compound & symmetry & functional & remark & result \\
\hline
triclinic C26H10F2N4Se2 & P-1 & r²SCAN+rVV10 & - & effective mass of holes at 4° to the ac-plane normal 1.8 m0; effective mass of holes at 6° to the c-axis 4.9 m0; hole effective mass at 4° from the a axis 29 m0 \\
rhombohedral AlGaNiLa & R3m & r²SCAN & - & elastic shear modulus 48.3 GPa; modulus of elasticity in tension 122 GPa; Poisson's ratio σ 0.26; ρ_calc 6.02 g/cm³; bulk modulus under hydrostatic loading 83.6 GPa; universal anisotropic index 0.84 \\
monoclinic CoY3La & C2/m & r²SCAN & - & PDOS(E_F) of lanthanum 5d orbitals per eV per atom of La 0.78; PDOS(E_F) of lanthanum 4f orbitals per eV per atom of La 0.082; PDOS(E_F) of yttrium 4d orbitals per eV per atom of Y 0.81; PDOS(E_F) of cobalt 3d orbitals per eV per atom of Co 0.23 \\
trigonal Ga2Ni2MgY & P-3m1 & r²SCAN & metallic, and in good metals electrons carry most of the heat & PBEsol Wiedemann-Franz electronic thermal conductivity κ_el at 300 K 29 W/(m K); bulk modulus divided by modulus of rigidity 2.33; v_l 5.06 km/s; transverse sound velocity 2.64 km/s; average sound velocity 2.96 km/s; Debye characteristic temperature 345 K; minimum lattice thermal conductivity 0.88 W/(m K) \\
CuScS2 & C2/m & r²SCAN & - & Sc NQCC (absolute value) 1.86 MHz; max. NQR freq. (Sc) 0.392 MHz \\
AgBiCr2O8 & P-3m1 & r²SCAN & - & zz component of the Ag electric-field-gradient tensor in its principal axis system -4.13 ×10²¹ V/m²; EFG asymmetry parameter η at the Ag site 0.00; zz component of the Bi electric-field-gradient tensor in its principal axis system -4.37 ×10²¹ V/m²; EFG asymmetry parameter η at the Bi site 0.00; Bi NQCC (absolute value) 44.6 MHz; max. NQR freq. (Bi) 7.43 MHz \\
monoclinic In5Ru2Sc4 & P2/m & r²SCAN & - & electronic density of states at the Fermi level N(E_F) 0.62 per eV per atom \\
ZrTi4Te8 & R-3m & r²SCAN+rVV10 & - & average Bader volume per Zr atom 15.1 Å^3; average Bader volume per Ti atom 11.5 Å^3; average Bader volume per Te atom 36.3 Å^3 \\
orthorhombic Ag5Pt5Sr2 & Pmmm & r²SCAN & - & cell volume per atom 19.8 Å^3/atom \\
Y2ReB6 & Pbam & r²SCAN & - & worst-axis ρ_0λ 119 ×10⁻¹⁶ Ω m² \\
hexagonal Zn6CuMn2 & P6/mmm & r²SCAN & - & E_f -0.07 eV atom⁻¹ \\
rhombohedral Fe4NiZnO8 & R3m & r²SCAN+U & - & effective mass of electrons in the (001) plane 1.5 m0; electron effective mass along c 1.5 m0 \\